Simulation summary

O-vacancy defect near the interface of an amorphous Al<sub>2</sub>O<sub>3</sub> film on amorphous InGaZn<sub>4</sub>O<sub>7</sub>, 2.2 Å into the amorphous InGaZn4O7 from interface 1, total charge 0, reaction: the O vacancy + H2 → 2 H on its cations by r²SCAN+rVV10 (remark: one path at one site in one model; not checked against measurements) → formation energy of the final state from the neutral site and gas-phase H<sub>2</sub> -0.46 eV
O-vacancy defect near the interface of an amorphous HfO<sub>2</sub> film on amorphous InGa<sub>3</sub>Zn<sub>2</sub>O<sub>8</sub>, 0.7 Å into the amorphous InGa3Zn2O8 from interface 1, total charge 0, reaction: the O vacancy + H2 → 2 H on its cations by HISS (remark: one path at one site in one model; an end point may not be fully relaxed; may include a change elsewhere in the stack; the products have a lower arrangement; not checked against measurements) → formation energy of the final state from the neutral site and gas-phase H<sub>2</sub> 1.32 eV
vacant oxygen site near the boundary between amorphous Al<sub>2</sub>O<sub>3</sub> and the (-201) face of β-phase Ga<sub>2</sub>O<sub>3</sub>, 5.0 Å into the amorphous Al2O3 from interface 1, total charge 0, reaction: the O vacancy + H2 → 2 H on its cations by RPBE (remark: one path at one site in one model; not checked against measurements) → formation energy of the final state from the neutral site and gas-phase H<sub>2</sub> 0.19 eV
an O vacancy near the interface of amorphous ZrO2 on amorphous Al2O3, 0.1 Å into the amorphous Al2O3 from interface 1, total charge 0, reaction: the O vacancy + H2 → 2 H on its cations by r²SCAN (remark: one path at one site in one model; the H2 is bound to the site; not checked against measurements) → formation energy of the final state from the neutral site and gas-phase H<sub>2</sub> -0.67 eV
O vacancy near the amorphous SiO<sub>2</sub>/amorphous InGaZnO<sub>4</sub> interface (model 2), 1.3 Å into the amorphous InGaZnO4 from interface 2, total charge 0, reaction: the O vacancy + H2 → 2 H on its cations by r²SCAN+rVV10 (remark: one path at one site in one model; an end point may not be fully relaxed; not checked against measurements) → formation energy of the final state from the neutral site and gas-phase H<sub>2</sub> 0.16 eV
O-vacancy defect near the interface of an amorphous Al<sub>2</sub>O<sub>3</sub> film on amorphous InGaZnO<sub>4</sub>, 2.0 Å into the amorphous Al2O3 from interface 2, total charge 0, reaction: the O vacancy + H2 → 2 H on its cations by HSE06 (remark: one path at one site in one model; may include a change elsewhere in the stack; not checked against measurements) → formation energy of the final state from the neutral site and gas-phase H<sub>2</sub> -0.21 eV
regular Hf-O bond near the interface of HfO2 on Si(001), 1.7 Å into the amorphous HfO2 from interface 1, the upper (001) face of Si against HfO2, total charge 0, reaction: among the atoms of Hf-O + H2, a step that breaks Si-O and H-H and forms Si-H, O-Hf and O-H by RPBE (remark: one path at one site in one model; an end point may not be fully relaxed; not checked against measurements) → formation energy of the final state from the neutral site and gas-phase H<sub>2</sub> 2.01 eV
O vacancy near the interface of orthorhombic Hf<sub>0.5</sub>Zr<sub>0.5</sub>O<sub>2</sub>(100) on amorphous Al<sub>2</sub>O<sub>3</sub>, 0.7 Å into the amorphous Al2O3 from interface 1, total charge 0, reaction: the O vacancy + H2 → 2 H on its cations by r²SCAN+rVV10 (remark: one path at one site in one model; may include a change elsewhere in the stack; not checked against measurements) → formation energy of the final state from the neutral site and gas-phase H<sub>2</sub> -1.39 eV
O-vacancy defect near the interface of an amorphous HfO<sub>2</sub> film on amorphous In<sub>3</sub>GaZn<sub>2</sub>O<sub>8</sub>, 1.2 Å into the amorphous HfO2 from interface 2, total charge 0, reaction: the O vacancy + H2 → 2 H on its cations by HSE06 (remark: one path at one site in one model; an end point may not be fully relaxed; may include a change elsewhere in the stack; not checked against measurements) → formation energy of the final state from the neutral site and gas-phase H<sub>2</sub> -0.17 eV
O-vacancy defect near the interface of an amorphous Al<sub>2</sub>O<sub>3</sub> film on amorphous In<sub>3</sub>GaZn<sub>2</sub>O<sub>8</sub>, 0.6 Å into the amorphous In3GaZn2O8 from interface 2, total charge 0, reaction: the O vacancy + H2 → 2 H on its cations by r²SCAN (remark: one path at one site in one model; the products have a lower arrangement; not checked against measurements) → formation energy of the final state from the neutral site and gas-phase H<sub>2</sub> 0.07 eV
an O vacancy near the interface of orthorhombic Hf0.5Zr0.5O2(100) on amorphous SiO2, 1.8 Å into the orthorhombic Hf0.5Zr0.5O2 from interface 1, total charge 0, reaction: the O vacancy + H2 → 2 H on its cations by HSE06 (remark: one path at one site in one model; an end point may not be fully relaxed; the path dips below its end; not checked against measurements) → formation energy of the final state from the neutral site and gas-phase H<sub>2</sub> -0.98 eV
vacant O site near the junction of SiO<sub>2</sub> with the (001) surface of Si, 0.0 Å into the Si from interface 1, total charge 0, reaction: Si-Si + H2 → Si-H + H-Si by HISS (remark: one path at one site in one model; the products have a lower arrangement; not checked against measurements) → formation energy of the final state from the neutral site and gas-phase H<sub>2</sub> 0.61 eV
O-vacancy defect near the interface of an amorphous HfO<sub>2</sub> film on amorphous Al<sub>2</sub>O<sub>3</sub>, 5.5 Å into the amorphous HfO2 from interface 1, total charge 0, reaction: the O vacancy + H2 → 2 H on its cations by r²SCAN+rVV10 (remark: one path at one site in one model; may include a change elsewhere in the stack; not checked against measurements) → formation energy of the final state from the neutral site and gas-phase H<sub>2</sub> -1.54 eV
O-vacancy defect near the interface of an amorphous HfO<sub>2</sub> film on amorphous In<sub>2</sub>O<sub>3</sub>, 6.5 Å into the amorphous In2O3 from interface 1, total charge 0, reaction: the O vacancy + H2 → 2 H on its cations by r²SCAN+rVV10 (remark: one path at one site in one model; not checked against measurements) → formation energy of the final state from the neutral site and gas-phase H<sub>2</sub> 0.38 eV
O-vacancy defect near the interface of an amorphous Al<sub>2</sub>O<sub>3</sub> film on amorphous InGa<sub>3</sub>Zn<sub>2</sub>O<sub>8</sub>, 1.9 Å into the amorphous Al2O3 from interface 2, total charge 0, reaction: the O vacancy + H2 → 2 H on its cations by HISS (remark: one path at one site in one model; not checked against measurements) → formation energy of the final state from the neutral site and gas-phase H<sub>2</sub> -0.24 eV
vacant O site near the interface of amorphous Al<sub>2</sub>O<sub>3</sub> on bixbyite-phase In<sub>2</sub>O<sub>3</sub>(001), 1.9 Å into the amorphous Al2O3 from interface 2, total charge 0, reaction: the O vacancy + H2 → 2 H on its cations by HISS (remark: one path at one site in one model; may include a change elsewhere in the stack; not checked against measurements) → formation energy of the final state from the neutral site and gas-phase H<sub>2</sub> -1.28 eV